Task: estimate the r2SCAN+rVV10 result for ZnO with dual cation substitution by Na (16.7%) and In (16.7%) in the layered-hexagonal (h-BN-type) phase, layers held planar (stress-free, one quasi-random Zn32Na8In8O48 cell).
Answer: effective coordination number of oxygen 4.3 and average bond length of O 2.072 Å

Q: What does r2SCAN+rVV10 give for Hf0.5Zr0.5O2:La (Pca2₁, 12.5% cation-site substitution, 3.12% of O sites vacant for charge balance) (clamped to the polar phase's (001) plane at +2% biaxial strain, in its own lowest orientation, one quasi-random Hf14Zr14La4O62 cell) (remark: the best-oriented polar phase is strongly distorted)?
A: The effective coordination number of oxygen is 3.1 and the average bond length of O is 2.150 Å.

Q: What does r2SCAN+rVV10 give for Hf0.5Zr0.5O2:Li (Pca2₁, 6.25% cation-site substitution, 4.69% of O sites vacant for charge balance) (stress-free, one quasi-random Hf15Zr15Li2O61 cell) (remark: the polar phase is strongly distorted)?
A: The effective coordination number of oxygen is 3.3 and the average bond length of O is 2.125 Å.

Task: estimate the r2SCAN+rVV10 result for tetragonal P42/nmc Hf0.75Zr0.25O2 with Ca substituting 6.25% of the cation sites and charge-compensating vacancies on 3.12% of the O sites (stress-free, one quasi-random Hf23Zr7Ca2O62 cell) (remark: the tetragonal cell is distorted, and is tetragonal only on average).
Answer: effective coordination number of oxygen 3.4 and average bond length of O 2.145 Å

Q: What does r2SCAN+rVV10 give for antipolar orthorhombic (Pbca) ZrO2 with Ba on 6.25% of the cation sites and Nb on 12.5% of the cation sites (stress-free, one quasi-random Zr26Nb4Ba2O64 cell)?
A: The effective coordination number of oxygen is 3.2 and the average bond length of O is 2.132 Å.

Task: estimate the r2SCAN+rVV10 result for orthorhombic antipolar Hf0.5Zr0.5O2 (space group No. 61, Pbca) containing tin on 6.25% of its cation sites (clamped to the polar phase's (111) plane at +2% biaxial strain, in its own lowest orientation, one quasi-random Hf15Zr15Sn2O64 cell).
Answer: effective coordination number of oxygen 3.4 and average bond length of O 2.155 Å

Q: What does r2SCAN+rVV10 give for the tetragonal (P42/nmc) phase of Hf0.5Zr0.5O2 with cation-site Y on 3.12% of cation sites and anion-site F on 1.56% of anion sites (stress-free, one quasi-random Zr16Hf15YO63F cell)?
A: The effective coordination number of oxygen is 3.3, the average bond length of O is 2.148 Å, the effective coordination number of fluorine is 3.3 and the average bond length of F is 2.257 Å.

Q: What does r2SCAN+rVV10 give for Al,Ta-codoped polar orthorhombic HfO2 (Pca2₁) with 6.25% Al and 6.25% Ta on the cation sites (clamped to the polar phase's (001) plane at +2% biaxial strain, in its own lowest orientation, one quasi-random Hf28Al2Ta2O64 cell)?
A: The effective coordination number of oxygen is 3.2 and the average bond length of O is 2.107 Å.

Q: What does r2SCAN+rVV10 give for ZrO2 in the antipolar Pbca structure, dual-substituted on the cation sublattice with 6.25% Mg and 12.5% Nb (stress-free, one quasi-random Zr26Nb4Mg2O64 cell)?
A: The effective coordination number of oxygen is 3.4 and the average bond length of O is 2.127 Å.